First-principles data

formula & space group & case & method & remark & result \\
\hline
monoclinic Ga$_{2}$O$_{3}$ & - & $\mathrm{Ti_{Ga}}$ defect, on Ga bonded to 6 O at 2.00 Å on average, magnetization 0 μB per cell at charge +1 and 1 μB per cell at charge 0 & DD-r²SCAN & such values missed their lab check & Franck–Condon relaxation energy in charge state +1 after a vertical transition from charge state 0 1.13 eV; Huang-Rhys parameter for charge state +1, from the relaxed geometry of charge state 0 19; effective phonon energy at charge +1, +1/0 configuration coordinate 56 meV; Franck–Condon relaxation energy in charge state 0 after a vertical transition from charge state +1 1.17 eV; Huang-Rhys parameter for charge state 0, from the relaxed geometry of charge state +1 20; effective phonon energy at charge 0, +1/0 configuration coordinate 53 meV \\
cubic PtAl$_{2}$ & Fm$\bar{3}$m, #225 & Ti dissolved, chemical potentials bounded by the elemental phases or spontaneous vacancy formation, competing compounds not considered & RPBE on r²SCAN geometries & the same calculation in r2SCAN missed its lab check & equilibrium activation energy Q for diffusion via Al vacancies in the Pt-rich limit, measured from its lowest-energy site 1.75 eV; activation energy for Al-vacancy-mediated diffusion at equilibrium under Al-rich conditions, referenced to the most stable site 3.07 eV \\